Q: What does HSE06 on r²SCAN geometries give for an H on metal at an O vacancy holding one H (charge +1) in amorphous In-Ga-Zn oxide (In:Ga:Zn = 1:3:6) (remark: such values missed their lab check, which had only other elements; a learned potential made the glass; some sites include a lasting rearrangement of the glass)?
A: The size of the quadrupole coupling C_Q of ²H (mean over 24 sites) is 0.062 MHz, the size of the quadrupole coupling C_Q of ²H (lowest of 24 sites) is 0.027 MHz, the size of the quadrupole coupling C_Q of ²H (highest of 24 sites) is 0.090 MHz, the scatter (1σ) of the size of the quadrupole coupling C_Q of ²H (over 24 sites) is 0.018 MHz, the size of the quadrupole coupling C_Q of ²H (mean over the 10 sites where it's bonded to 1 Ga and 1 Zn) is 0.067 MHz and the size of the quadrupole coupling C_Q of ²H (mean over the 7 sites where it's bonded to 2 Zn) is 0.062 MHz.